the aqueous cleavage of the Si-O bond of SiF-O at a corner of the cage Si4O6, whose other corners bear H (a cluster model of SiO2) by water (helped by H3PO4) (3 further explicit waters, etchant at 1 mol/L, associative path) was studied in PBE0-D3(BJ)/SMD//B3LYP-D4 (remark: this method missed its lab check), where its free energy of the product complex with respect to the isolated reactants at 25 °C equals -71.9 kJ/mol.
Ga_Si at the C core of the 90° Shockley partial dislocation in SiC (F-43m) (Burgers vector 1/6⟨112⟩, line along ⟨110⟩, glide plane (111), core structure: glide set, with the double-period reconstruction, one defect per 12.3 Å of line) was studied in HSE06 on r²SCAN geometries (remark: the same calculation in r2SCAN missed its lab check in Si), where its E_b to the dislocation (E_b > 0 attractive), E_F − E_VBM = 0.55 eV equals 0.69 eV and its E_b to the dislocation (E_b > 0 attractive), E_F − E_VBM = 2.23 eV equals 0.53 eV.
Within r²SCAN, an O atom (bonded to 3 In; 3.34 Å from the defect) at two interstitial H from a split H2 (charge 0; as one H on metal and a hydroxyl; the metals nearest to either H are Zn at 1.7 Å, Zn at 1.8 Å, In at 2.7 Å, Zn at 2.7 Å and Zn at 2.7 Å) in non-crystalline In–Ga–Zn oxide with [In]:[Ga]:[Zn] = 5:1:6 (remark: not checked against measurements; a learned potential made the glass; with the core hole its sign may differ) is found to have an initial-state chemical shift of the O 1s binding energy from its mean in the defect-free film of -0.04 eV and an initial-state chemical shift of the O 1s XPS binding energy from the same atom's defect-free value of 0.07 eV.
The recoil ejection of SiBr from the surface of initially clean Si(100)-p(2×2) (asymmetric dimers) with 3.4 Br/nm² added (17.28 eV center-of-mass recoil of SiBr along the outward normal, with its Si atom 2.08 Å below the highest atom and 3 Si-Si bonds to the substrate, cell area 1.18 nm², T = 0 K, one trajectory) was studied in r²SCAN molecular dynamics, where its height gain of the SiBr after 77.08 fs equals 3.54 angstrom, its height gain of the SiBr after 90.42 fs equals 4.05 angstrom and its height gain of the SiBr after 103.6 fs equals 4.55 angstrom.